Calculated properties

Q: What does r2SCAN+rVV10 give for a top Hf atom (originally bonded to 6 F) carrying 2 hfac (the surface has 2 F fewer) on amorphous HfOF2 (1.39 nm² cell) (remark: a state may be metastable; crowded by its periodic images; one site of one small amorphous model)?
A: The Bader partial charge on the hafnium atom is 2.89 e, the Q_Bader(ligands, total) is -1.35 e, the outward displacement of the Hf atom is 0.45 angstrom, the shortest bond length between the Hf atom and the surface is 2.07 angstrom and the number of unbroken bonds between the Hf atom and the surface is 4.

Task: estimate the r2SCAN+rVV10 result for a top Hf atom (originally bonded to 6 F) carrying 2 py (py = pyridine) on amorphous HfF4 (1.39 nm² cell) (remark: a state may be metastable; one site of one small amorphous model).
Answer: Bader partial charge on the hafnium atom 2.85 e, Q_Bader(ligands, total) 0.28 e, outward displacement of the Hf atom 0.06 angstrom, shortest bond length between the Hf atom and the surface 2.12 angstrom and number of unbroken bonds between the Hf atom and the surface 4

Task: estimate the r2SCAN+rVV10 result for a top Hf atom (originally bonded to already come out onto the surface, 6.3 Å from its site, and has 6 F) carrying 4 Cl (the surface has 4 F fewer) on fluorinated (-111) surface of monoclinic HfO2 with 18.3 F atoms per nm² (surface: rebuilt, cell area: 1.31 nm²) (remark: a state may be metastable; includes a rearrangement of the surface; the surface has many rebuilt forms, and lower ones may exist; the surface is metastable, as it has a lower form).
Answer: Bader partial charge on the hafnium atom 2.56 e, Q_Bader(ligands, total) -2.42 e, outward displacement of the Hf atom -0.23 angstrom, shortest bond length between the Hf atom and the surface 2.14 angstrom and number of unbroken bonds between the Hf atom and the surface 2

Q: What does r2SCAN+rVV10 give for the added Hf atom (originally bonded to 6 F) carrying 4 hfac (the surface has 4 F fewer) on (100) surface of HfF4 with one extra HfF4 unit (periodic surface cell, 1.52 nm² in area) (remark: crowded by its periodic images)?
A: The Bader partial charge on the hafnium atom is 2.83 e, the Q_Bader(ligands, total) is -2.74 e, the outward displacement of the Hf atom is 1.87 angstrom, the shortest bond length between the Hf atom and the surface is 2.20 angstrom and the number of unbroken bonds between the Hf atom and the surface is 1.

Task: estimate the r2SCAN+rVV10 result for a top Hf atom (originally bonded to 4 O and 3 Cl) carrying 3 H (the surface has 3 Cl fewer) on chlorinated monoclinic HfO2(-111), with 9.2 Cl per nm² (1.31 nm² cell) (remark: includes the strain of a crowded layer).
Answer: Bader partial charge on the hafnium atom 2.50 e, Q_Bader(ligands, total) -1.84 e, outward displacement of the Hf atom -0.08 angstrom, shortest bond length between the Hf atom and the surface 1.97 angstrom and number of unbroken bonds between the Hf atom and the surface 4